First-principles data

## monoclinic LaCuS₂ (No. 14), under an applied pressure of 4 GPa
GGA-PBEsol results
CBM effective mass: 0.46 m0